Simulation summary

## AlN(10-10), with one OH on each top Al and one H on each top N, after adsorbing 8.6 HF per nm², 0.93 nm² cell
r2SCAN+rVV10 results
remark: a rebuilt layer, which a real surface needn't reach; the starting surface has a lower form
mean q_Bader(N) before modification, lifted surface N bonded to 1 added H atoms: -2.09 e
mean q_Bader(N) after modification, lifted surface N bonded to 1 added H atoms: -1.30 e
average length of the intact N–Al back bonds before surface modification (lifted surface N bonded to 1 added H): 1.897 Å
avg. N–Al backbond length, post-modification (intact bonds only, raised surface N with 1 added H attached): 2.013 Å

## reconstructed, F-bearing fluorinated monoclinic ZrO2(-111) after substitution of F for O (1.5 O sites per nm², 2 F per site), 1.33 nm² cell
r2SCAN+rVV10 results
remark: a rebuilt layer, which a real surface needn't reach
mean q_Bader(Zr) before modification, lifted surface Zr bonded to 2 added F atoms: 2.78 e
mean q_Bader(Zr) after modification, lifted surface Zr bonded to 2 added F atoms: 2.87 e
mean length of the intact back bonds to F before the modification (lifted surface Zr bonded to 2 F of the added atoms): 2.151 Å
mean length of the intact back bonds to F after the modification (lifted surface Zr bonded to 2 F of the added atoms): 2.086 Å

## initially bare rutile TiO2(110), after adsorbing 1.7 HF per nm², 1.15 nm² cell
r2SCAN+rVV10 results
remark: a rebuilt layer, which a real surface needn't reach; sensitive to the slab's thickness
pre-modification mean Bader charge of surface Ti that becomes bonded to 1 added F: 2.33 e
mean net atomic charge (Bader) after modification, surface Ti with 1 added F neighbours: 2.38 e
average initial length of the Ti–O back bonds left unbroken by the modification, for surface Ti atoms that bond to 1 added F: 1.978 Å
post-modification average Ti–O back-bond distance (unbroken bonds) at surface Ti sites with 1 added F: 1.967 Å

## In2O3(111) (bixbyite phase, hydroxylated, 3.4 μ-OH/nm²) + 4.5 adsorbed HF/nm², 1.78 nm² cell
r2SCAN+rVV10 results
remark: a rebuilt layer, which a real surface needn't reach
pre-modification mean Bader charge of surface O that becomes bonded to 1 added H: -1.25 e
mean net atomic charge (Bader) after modification, surface O with 1 added H neighbours: -1.26 e
average initial length of the O–In back bonds left unbroken by the modification, for surface O atoms that bond to 1 added H: 2.161 Å
post-modification average O–In back-bond distance (unbroken bonds) at surface O sites with 1 added H: 2.216 Å

## bixbyite-type Y2O3(111) with 3.1 HCl per nm² adsorbed on the clean surface, 1.94 nm² cell
r2SCAN+rVV10 results
remark: a rebuilt layer, which a real surface needn't reach
pre-modification mean Bader charge of surface O that becomes bonded to 1 added H: -1.45 e
mean net atomic charge (Bader) after modification, surface O with 1 added H neighbours: -1.36 e
average initial length of the O–Y back bonds left unbroken by the modification, for surface O atoms that bond to 1 added H: 2.202 Å
post-modification average O–Y back-bond distance (unbroken bonds) at surface O sites with 1 added H: 2.424 Å

## a rearranged form of hydroxylated hexagonal La2O3(0001), with OH, after adsorbing 6.7 HF per nm², 1.20 nm² cell
r2SCAN+rVV10 results
remark: a rebuilt layer, which a real surface needn't reach
mean q_Bader(La) before modification, lifted surface La bonded to 3 added F atoms: 2.13 e
mean q_Bader(La) after modification, lifted surface La bonded to 3 added F atoms: 2.27 e
average length of the intact La–O back bonds before surface modification (lifted surface La bonded to 3 added F): 2.426 Å
avg. La–O backbond length, post-modification (intact bonds only, raised surface La with 3 added F attached): 2.508 Å

## β-Si3N4(0001) with 6.0 NH2 and 6.0 NH per nm², after adsorbing 1.3 HF per nm², 1.50 nm² cell
r2SCAN+rVV10 results
pre-modification mean Bader charge of surface Si that becomes bonded to 1 added F: 3.22 e
mean net atomic charge (Bader) after modification, surface Si with 1 added F neighbours: 3.26 e
average initial length of the Si–N back bonds left unbroken by the modification, for surface Si atoms that bond to 1 added F: 1.723 Å
post-modification average Si–N back-bond distance (unbroken bonds) at surface Si sites with 1 added F: 1.706 Å

## MgO(100) slab with 0.7 HBr per nm² adsorbed on its originally bare surface, 1.41 nm² cell
r2SCAN+rVV10 results
pre-modification mean Bader charge of surface Mg that becomes bonded to 1 added Br: 1.74 e
mean net atomic charge (Bader) after modification, surface Mg with 1 added Br neighbours: 1.74 e
average initial length of the Mg–O back bonds left unbroken by the modification, for surface Mg atoms that bond to 1 added Br: 2.095 Å
post-modification average Mg–O back-bond distance (unbroken bonds) at surface Mg sites with 1 added Br: 2.163 Å

## initially clean TiN(100) with 11.2 nm⁻² of N replaced, each by 2 O, 0.71 nm² cell
r2SCAN+rVV10 results
remark: a rebuilt layer, which a real surface needn't reach
mean q_Bader(Ti) before modification, lifted surface Ti bonded to 5 added O atoms: 1.84 e
mean q_Bader(Ti) after modification, lifted surface Ti bonded to 5 added O atoms: 2.21 e

## Si0.5Ge0.5(100)-(2×1) with one H per dimer atom, after adsorption of 3.3 HF per nm², 1.23 nm² cell
r2SCAN+rVV10 results
remark: a rebuilt layer, which a real surface needn't reach; one random arrangement of the alloy
pre-modification mean Bader charge of surface Si that becomes bonded to 1 added H: 0.46 e
mean net atomic charge (Bader) after modification, surface Si with 1 added H neighbours: 1.17 e
pre-modification mean length of intact back-bonds to Ge and Si at surface Si sites that receive 1 added H: 2.383 Å
mean interatomic distance along the retained back-bonds between surface Si bound to 1 newly introduced H and its Ge and Si neighbours, following modification: 2.361 Å

## F-bearing a-HfO2 + 1.7 HF(ads)/nm² in a rearranged geometry, 1.20 nm² cell
r2SCAN+rVV10 results
remark: a rebuilt layer, which a real surface needn't reach; one patch of a glass that a learned potential made
mean q_Bader(O) before modification, lifted surface O bonded to 2 added H atoms: -1.34 e
mean q_Bader(O) after modification, lifted surface O bonded to 2 added H atoms: -1.22 e
average length of the intact O–Hf back bonds before surface modification (lifted surface O bonded to 2 added H): 1.982 Å
avg. O–Hf backbond length, post-modification (intact bonds only, raised surface O with 2 added H attached): 2.243 Å

## Al(111) + 14.5 Cl/nm² (adsorbed on the bare surface), 0.83 nm² cell
r2SCAN+rVV10 results
remark: a rebuilt layer, which a real surface needn't reach
mean q_Bader(Al) before modification, lifted surface Al bonded to 4 added Cl atoms: 0.01 e
mean q_Bader(Al) after modification, lifted surface Al bonded to 4 added Cl atoms: 2.47 e

## Cu(111) + 9.1 Cl/nm² (adsorbed on the bare surface), 0.66 nm² cell
r2SCAN+rVV10 results
pre-modification mean Bader charge of surface Cu that becomes bonded to 1 added Cl: -0.03 e
mean net atomic charge (Bader) after modification, surface Cu with 1 added Cl neighbours: 0.19 e
average initial length of the Cu–Cu back bonds left unbroken by the modification, for surface Cu atoms that bond to 1 added Cl: 2.513 Å
mean bond distance from surface Cu carrying 1 added Cl to its back-bonded Cu neighbours, intact bonds, after modification: 2.496 Å

## initially bare wurtzite ZnO(10-10), after replacing 4.5 O per nm² by 2 Br each, 1.34 nm² cell
r2SCAN+rVV10 results
remark: a rebuilt layer, which a real surface needn't reach
mean q_Bader(Zn) before modification, lifted surface Zn bonded to 3 added Br atoms: 1.24 e
mean q_Bader(Zn) after modification, lifted surface Zn bonded to 3 added Br atoms: 1.10 e

## initially bare CoSi2(111), ending in a Si-Co-Si trilayer, after adsorbing 24.6 H per nm², 1.10 nm² cell
r2SCAN+rVV10 results
remark: a rebuilt layer, which a real surface needn't reach
pre-modification mean Bader charge of surface Co that becomes bonded to 2 added H: -1.02 e
mean net atomic charge (Bader) after modification, surface Co with 2 added H neighbours: -0.80 e
average initial length of the Co–Si back bonds left unbroken by the modification, for surface Co atoms that bond to 2 added H: 2.288 Å
post-modification average Co–Si back-bond distance (unbroken bonds) at surface Co sites with 2 added H: 2.324 Å

## Pt(111) + 5.0 Cl/nm² (adsorbed on the bare surface), 0.80 nm² cell
r2SCAN+rVV10 results
remark: r2SCAN+rVV10's magnetism here may be an artefact
pre-modification mean Bader charge of surface Pt that becomes bonded to 1 added Cl: -0.05 e
mean net atomic charge (Bader) after modification, surface Pt with 1 added Cl neighbours: 0.11 e
average initial length of the Pt–Pt back bonds left unbroken by the modification, for surface Pt atoms that bond to 1 added Cl: 2.782 Å
mean bond distance from surface Pt carrying 1 added Cl to its back-bonded Pt neighbours, intact bonds, after modification: 2.790 Å

## I-exchanged Si(100)-(2×1):H (one H per dimer atom) with 6.8 H per nm² converted to I, 1.18 nm² cell
r2SCAN+rVV10 results
pre-modification mean Bader charge of surface Si that becomes bonded to 1 added I: 0.68 e
mean net atomic charge (Bader) after modification, surface Si with 1 added I neighbours: 0.46 e
average initial length of the Si–Si back bonds left unbroken by the modification, for surface Si atoms that bond to 1 added I: 2.373 Å
mean bond distance from surface Si carrying 1 added I to its back-bonded Si neighbours, intact bonds, after modification: 2.372 Å

## initially bare Ag(111), after adsorbing 10.4 I per nm², 0.86 nm² cell
r2SCAN+rVV10 results
remark: a rebuilt layer, which a real surface needn't reach
pre-modification mean Bader charge of surface Ag that becomes bonded to 1 added I: 0.00 e
mean net atomic charge (Bader) after modification, surface Ag with 1 added I neighbours: 0.08 e
average initial length of the Ag–Ag back bonds left unbroken by the modification, for surface Ag atoms that bond to 1 added I: 2.880 Å
mean bond distance from surface Ag carrying 1 added I to its back-bonded Ag neighbours, intact bonds, after modification: 2.883 Å

## Ru(0001) + 4.0 O/nm² (adsorbed on the bare surface), 0.76 nm² cell
r2SCAN+rVV10 results
pre-modification mean Bader charge of surface Ru that becomes bonded to 1 added O: -0.06 e
mean net atomic charge (Bader) after modification, surface Ru with 1 added O neighbours: 0.25 e
average initial length of the Ru–Ru back bonds left unbroken by the modification, for surface Ru atoms that bond to 1 added O: 2.656 Å
mean bond distance from surface Ru carrying 1 added O to its back-bonded Ru neighbours, intact bonds, after modification: 2.672 Å

## Ni(100) + 4.2 S/nm² (adsorbed on the bare surface), 0.96 nm² cell
r2SCAN+rVV10 results
pre-modification mean Bader charge of surface Ni that becomes bonded to 1 added S: -0.01 e
mean net atomic charge (Bader) after modification, surface Ni with 1 added S neighbours: 0.13 e
average initial length of the Ni–Ni back bonds left unbroken by the modification, for surface Ni atoms that bond to 1 added S: 2.428 Å
mean bond distance from surface Ni carrying 1 added S to its back-bonded Ni neighbours, intact bonds, after modification: 2.446 Å

## rearranged bare (010)-oriented beta-Ga2O3 surface that has adsorbed 15.3 × 10¹⁴ HF molecules/cm², 1.37 nm² cell
r2SCAN+rVV10 results
remark: a rebuilt layer, which a real surface needn't reach
pre-modification mean Bader charge of surface Ga that becomes bonded to 2 added F: 1.96 e
mean net atomic charge (Bader) after modification, surface Ga with 2 added F neighbours: 2.09 e
average initial length of the Ga–O back bonds left unbroken by the modification, for surface Ga atoms that bond to 2 added F: 1.959 Å
post-modification average Ga–O back-bond distance (unbroken bonds) at surface Ga sites with 2 added F: 1.955 Å

## restructured amorphous SiO2 bearing OH groups, of which 4.1 per nm² have been replaced with chlorine, 1.45 nm² cell
r2SCAN+rVV10 results
remark: a rebuilt layer, which a real surface needn't reach; one patch of a glass that a learned potential made
pre-modification mean Bader charge of surface Si that becomes bonded to 1 added Cl: 3.35 e
mean net atomic charge (Bader) after modification, surface Si with 1 added Cl neighbours: 3.30 e
average initial length of the Si–O back bonds left unbroken by the modification, for surface Si atoms that bond to 1 added Cl: 1.627 Å
post-modification average Si–O back-bond distance (unbroken bonds) at surface Si sites with 1 added Cl: 1.618 Å

## monolayer MoS2 + 5.7 H/nm² adsorbed, 1.40 nm² cell
r2SCAN+rVV10 results
remark: this coverage is unstable against its neighbours, or a lower structure was missed
pre-modification mean Bader charge of surface Mo that becomes bonded to 1 added H: 1.33 e
mean net atomic charge (Bader) after modification, surface Mo with 1 added H neighbours: 1.36 e
average initial length of the Mo–S back bonds left unbroken by the modification, for surface Mo atoms that bond to 1 added H: 2.403 Å
post-modification average Mo–S back-bond distance (unbroken bonds) at surface Mo sites with 1 added H: 2.435 Å

## initially bare Ir(111), after adsorbing 3.9 S per nm², 0.76 nm² cell
r2SCAN+rVV10 results
pre-modification mean Bader charge of surface Ir that becomes bonded to 1 added S: -0.07 e
mean net atomic charge (Bader) after modification, surface Ir with 1 added S neighbours: 0.06 e
average initial length of the Ir–Ir back bonds left unbroken by the modification, for surface Ir atoms that bond to 1 added S: 2.699 Å
mean bond distance from surface Ir carrying 1 added S to its back-bonded Ir neighbours, intact bonds, after modification: 2.716 Å

## initially clean α-Al2O3(0001) after 1:2 replacement of oxygen by bromine (0.7 O nm⁻² replaced), 1.37 nm² cell
r2SCAN+rVV10 results
pre-modification mean Bader charge of surface Al that becomes bonded to 1 added Br: 2.55 e
mean net atomic charge (Bader) after modification, surface Al with 1 added Br neighbours: 2.54 e
average initial length of the Al–O back bonds left unbroken by the modification, for surface Al atoms that bond to 1 added Br: 1.687 Å
post-modification average Al–O back-bond distance (unbroken bonds) at surface Al sites with 1 added Br: 1.762 Å

## clean RuAl(110) surface after uptake of 12.0 O atoms/nm², 1.00 nm² cell
r2SCAN+rVV10 results
remark: a rebuilt layer, which a real surface needn't reach; r2SCAN+rVV10's magnetism here may be an artefact; this coverage is unstable against its neighbours, or a lower structure was missed
mean q_Bader(Al) before modification, lifted surface Al bonded to 3 added O atoms: 1.72 e
mean q_Bader(Al) after modification, lifted surface Al bonded to 3 added O atoms: 2.48 e
average length of the intact Al–Ru back bonds before surface modification (lifted surface Al bonded to 3 added O): 2.578 Å
avg. Al–Ru backbond length, post-modification (intact bonds only, raised surface Al with 3 added O attached): 2.618 Å

## initially clean α-MoO3(010) surface after adsorption of 7.0 HF molecules per nm², 1.29 nm² cell
r2SCAN+rVV10 results
remark: a rebuilt layer, which a real surface needn't reach; the slab may be too thin
mean q_Bader(Mo) before modification, lifted surface Mo bonded to 5 added F atoms: 2.80 e
mean q_Bader(Mo) after modification, lifted surface Mo bonded to 5 added F atoms: 3.03 e
average length of the intact Mo–O back bonds before surface modification (lifted surface Mo bonded to 5 added F): 1.750 Å
avg. Mo–O backbond length, post-modification (intact bonds only, raised surface Mo with 5 added F attached): 1.653 Å

## clean rutile SnO2(110) surface after O → 2 Cl exchange at 1.6 O sites per nm², 1.29 nm² cell
r2SCAN+rVV10 results
remark: sensitive to the slab's thickness
pre-modification mean Bader charge of surface Sn that becomes bonded to 1 added Cl: 2.55 e
mean net atomic charge (Bader) after modification, surface Sn with 1 added Cl neighbours: 2.53 e
average initial length of the Sn–O back bonds left unbroken by the modification, for surface Sn atoms that bond to 1 added Cl: 2.081 Å
post-modification average Sn–O back-bond distance (unbroken bonds) at surface Sn sites with 1 added Cl: 2.069 Å

## initially bare NiAl(110), after adsorbing 13.0 H per nm², 0.92 nm² cell
r2SCAN+rVV10 results
pre-modification mean Bader charge of surface Al that becomes bonded to 1 added H: 1.51 e
mean net atomic charge (Bader) after modification, surface Al with 1 added H neighbours: 1.84 e
average initial length of the Al–Ni back bonds left unbroken by the modification, for surface Al atoms that bond to 1 added H: 2.508 Å
post-modification average Al–Ni back-bond distance (unbroken bonds) at surface Al sites with 1 added H: 2.480 Å

## GaN(0001) after 1.9 HF per nm² adsorb on a surface having three Ga–OH and one Ga–H2O per four top-layer Ga atoms, 1.05 nm² cell
r2SCAN+rVV10 results
remark: the polar slab has an unscreened field; the starting surface has a lower form
pre-modification mean Bader charge of surface O that becomes bonded to 1 added H: -1.26 e
mean net atomic charge (Bader) after modification, surface O with 1 added H neighbours: -1.29 e

## restructured amorphous InGaZnO4 bearing OH groups, of which 3.4 per nm² have been replaced with fluorine, 1.16 nm² cell
r2SCAN+rVV10 results
remark: one patch of a glass that a learned potential made
pre-modification mean Bader charge of surface In that becomes bonded to 2 added F: 1.98 e
mean net atomic charge (Bader) after modification, surface In with 2 added F neighbours: 2.04 e
average initial length of the In–O back bonds left unbroken by the modification, for surface In atoms that bond to 2 added F: 2.214 Å
post-modification average In–O back-bond distance (unbroken bonds) at surface In sites with 2 added F: 2.202 Å